DFT results

transition-state theory on HSE06-D3(BJ)//r²SCAN+rVV10 predicts that HfCl4 adsorbed on a full inhibitor layer of aniline (bound by aniline + OH* → C6H6N* + H2O; 4.2 per nm²), less one molecule per cell, on amorphous HfO2 with 6.7 OH per nm² (1.19 nm² cell, gas at 10 Pa) (remark: not checked against measurements; it binds more strongly between the inhibitors; one patch of a glass that a learned potential made; rates may be too high at low temperature; with estimated vibrations) has a log10 θ_eq of the intact molecule at 250 °C, neglecting reactions of -4.9.

transition-state theory on optB88-vdW//r²SCAN+rVV10 gives bis(ethylcyclopentadienyl)ruthenium adsorbed on a full inhibitor layer of (tert-butyl)(dimethylamino)dimethylsilane (bound by SiMe2(tBu)(NMe2) + H* → SiC6H15* + C2H7N; 2.1 per nm²) on amorphous SiO2 with 4.1 OH/nm² (1.45 nm² periodic slab, gas held at 10 Pa) (remark: not checked against measurements; one patch of a glass that a learned potential made; the slab has a lower form; with estimated vibrations) a log10 θ_eq of the intact molecule at 250 °C, neglecting reactions of -4.3.

transition-state theory on rev-vdW-DF2//r²SCAN+rVV10 predicts that H2 adsorbed on amorphous Al2O3 with 7.2 OH per nm², carrying the product of O-H* + MoCp2H2 → O-MoH2(C5H5)* + CpH (1.11 nm² periodic slab, gas held at 10 Pa) (remark: not checked against measurements; one patch of a glass that a learned potential made; the slab has a lower form) has a log10 θ_eq of the intact molecule at 250 °C, neglecting reactions of -7.5.

transition-state theory on optB88-vdW//r²SCAN+rVV10 predicts that tetraisopropoxohafnium adsorbed on a full inhibitor layer of (dimethylamino)trimethylsilane (bound by SiMe3(NMe2) → SiC5H14N* + ½ H2; 1.9 per nm²) on clean (0001) facet of Ru (1.57 nm² periodic slab, gas held at 10 Pa) (remark: not checked against measurements; with estimated vibrations) has a log10 θ_eq of the intact molecule at 250 °C, neglecting reactions of -6.2.

transition-state theory on r²SCAN+rVV10 gives RuO4 adsorbed on a full inhibitor layer of butanoic acid (bound by nPrCOOH → C4H7O2* + ½ H2; 5.6 per nm²), less one molecule per cell, on bare TiN(100) (1.78 nm² cell, gas at 10 Pa) (remark: not checked against measurements; with estimated vibrations) a log10 θ_eq of the intact molecule at 250 °C, neglecting reactions of 0.0.

transition-state theory on r²SCAN+rVV10 gives bis(cyclopentadienyl)dimethylhafnium adsorbed on a full inhibitor layer of butanethiol (bound by BuSH → C4H9S* + ½ H2; 6.1 per nm²), less one molecule per cell, on clean (111) facet of Cu (1.48 nm² periodic slab, gas held at 10 Pa) (remark: not checked against measurements; with estimated vibrations) a log10 θ_eq of the intact molecule at 250 °C, neglecting reactions of -8.7.

transition-state theory on rev-vdW-DF2//r²SCAN+rVV10 gives bis(cyclopentadienyl)cobalt adsorbed on a full inhibitor layer of butanethiol (bound by BuSH → C4H9S* + ½ H2; 6.1 per nm²), less one molecule per cell, on clean (0001) facet of Co (1.47 nm² periodic slab, gas held at 10 Pa) (remark: not checked against measurements; its electronic state is in doubt; with estimated vibrations) a log10 θ_eq of the intact molecule at 250 °C, neglecting reactions of -9.1.

transition-state theory on rev-vdW-DF2//r²SCAN+rVV10 gives H2 adsorbed on amorphous WO3 with 4.1 OH/nm² (native-oxide model for W) after O-H* + MoOCl4 → O-MoOCl3* + HCl (1.46 nm² periodic slab, gas held at 10 Pa) (remark: not checked against measurements; one patch of a glass that a learned potential made; the precursor's own reaction is doubtful; the reference surface relaxed to a lower form) a log10 θ_eq of the intact molecule at 250 °C, neglecting reactions of -7.6.

transition-state theory on r²SCAN+rVV10 predicts that MoF6 adsorbed on a full inhibitor layer of butanal (bound by butanal → C4H7O* + ½ H2; 4.0 per nm²) on bare W(110) (1.48 nm² cell, gas at 10 Pa) (remark: not checked against measurements; the adsorbed precursor is ionized, so this holds only at about one per cell; with estimated vibrations) has a log10 θ_eq of the intact molecule at 400 °C, neglecting reactions of -3.5.

transition-state theory on rev-vdW-DF2//r²SCAN+rVV10 gives MoCl5 adsorbed on a full inhibitor layer of (dimethylamino)trimethylsilane (bound by SiMe3(NMe2) + H* → SiC3H9* + C2H7N; 3.4 per nm²) on Si(100)-(2×1) surface with one OH and one H per dimer and all OH groups aligned on one side of the row (1.18 nm² periodic slab, gas held at 10 Pa) (remark: not checked against measurements; with estimated vibrations) a log10 θ_eq of the intact molecule at 400 °C, neglecting reactions of -9.0.